DFT results

transition-state theory on optB88-vdW//r2SCAN+rVV10 (no better than guessing on published processes) gives the initial uptake of PH3 with no inhibitor on bare Si(100), with buckled dimers (p(2×2)) versus dried amorphous SiO2, with strained, exposed Si and 1.4 free OH per nm² (partial pressure of the precursor: 10 Pa) (remark: r2SCAN+rVV10 missed its lab check on sticking probabilities; first steps on ideal surfaces, not a film's selectivity; one patch of a glass that a learned potential made; the limits are for a further step that takes 1 s or no time; the slab has a lower form; this approach missed its lab check on selectivity; uptake on bare Si may be too low) a lower limit of [log10 R_uptake(bare Si) − log10 R_uptake(dried SiO2)] at 400 °C of 3.8, a lower limit of [log10 R_uptake(bare Si) − log10 R_uptake(dried SiO2)] at 500 °C of 1.7, a lower limit of [log10 R_uptake(bare Si) − log10 R_uptake(dried SiO2)] at 600 °C of 0.1, an upper limit at 400 °C of the common logarithm of the rate of uptake on the bare silicon surface normalized to that on dried SiO2 of 8.0, an upper limit at 500 °C of the common logarithm of the rate of uptake on the bare silicon surface normalized to that on dried SiO2 of 8.9 and an upper limit at 600 °C of the common logarithm of the rate of uptake on the bare silicon surface normalized to that on dried SiO2 of 9.5.